First-principles data

HoFe3BC (P63/mmc)
functional: mBEEF
remark: doubtful: it includes the strain energy of another functional's geometry
energy relative to the composition-weighted average of HoFe3B2 and HoFe3C2 in their P6/mmm forms: 34.12 meV atom⁻¹